## amorphous SiO2 with 4.1 OH per nm², reaction O-[C6H15Si]* + MoCl5 → O-MoCl4* + [C6H15Si]Cl at a full inhibitor layer of (tert-butyl)(dimethylamino)dimethylsilane (bound by SiMe2(tBu)(NMe2) + H* → SiC6H15* + C2H7N; 2.1 per nm²), less one molecule per cell,, 1.45 nm² cell, gas at 10 Pa
transition-state theory on optB88-vdW//r2SCAN+rVV10 results
remark: not checked against measurements; one patch of a glass that a learned potential made; the slab has a lower form; with estimated vibrations
log₁₀ of the net reaction rate per surface site (s⁻¹) at 250 °C, side reactions ignored: -8.6
log₁₀ of the net reaction rate per surface site (s⁻¹) at 400 °C, side reactions ignored: -6.8
log₁₀ of the net reaction rate per surface site (s⁻¹) at 550 °C, side reactions ignored: -5.7